## Pd7Tl (Fm-3m, No. 225)
GGA-PBEsol results
density of states within about 0.2 eV of the Fermi level: 1.410 states/eV per atom
shear modulus (Hill average): 48.99 GPa
Young's modulus (Hill average): 135.0 GPa
elastic constant C11: 219.8 GPa
elastic constant C12: 165.7 GPa
elastic constant C44: 72.92 GPa

## VCr7 (I4/mmm, No. 139), at 6 gigapascals
MN15-L results
density of states within about 0.2 eV of the Fermi level: 0.529 states/eV per atom

## Fe7Mn3 (P3m1, No. 156)
GGA-PBEsol results
density of states within about 0.2 eV of the Fermi level: 1.220 states/eV per atom

## Y4AsP2Se (P2/m)
HSE results
density of states within about 0.2 eV of the Fermi level: 0.197 states/eV per atom
shear modulus (Hill average): 61.12 GPa
Young's modulus (Hill average): 148.7 GPa
Poisson's ratio (Hill average): 0.217
longitudinal speed of sound in a polycrystal: 5.768 km/s
transverse speed of sound in a polycrystal: 3.469 km/s

## LaPt4CuGa2 (C2/m, No. 12), (001) biaxial strain, ε = +0.75%
r²SCAN results
density of states within about 0.2 eV of the Fermi level: 0.400 states/eV per atom
energy relative to the unstrained cell: 1.557 meV/atom
mean in-plane stress, positive in tension: 1.990 GPa

## Zr2InN MAX phase, shear strain of +6.75% between the [0001] and [1-100] directions
HSE results
density of states within about 0.2 eV of the Fermi level: 0.337 states/eV per atom
energy relative to the unstrained cell: 23.19 meV/atom
shear stress: 6.149 GPa

## Mn3FePt4 (P4/mmm, No. 123)
PBEsol+SOC results
remark: not the ground state
density of states within about 0.2 eV of the Fermi level: 0.624 states/eV per atom
largest spin moment on one atom: 3.769 μB
largest orbital moment on one atom, in size: 0.073 μB

## Zr2Ru3NiSi2Ge (Amm2)
GGA-PBEsol results
density of states within about 0.2 eV of the Fermi level: 0.623 states/eV per atom